First-principles data

With r2SCAN + T-matrix, we obtain for the $\mathrm{As_{O}}$ defect in GaInZnO$_{4}$ (R3m) (modeled as an ordered structure, defect of charge -1 at the oxygen site surrounded by 1 Ga and 3 Zn atoms) (remark: not checked against measurements; the defect's scattering is probably a little low; a charged defect's resonance can depend on the cell's size; the change in the bonds probably reaches beyond the atoms calculated; the real, disordered material conducts heat much less well) a lowest resonant phonon-scattering frequency, sharp or broad, from the scattering phase shifts of 2.1 THz.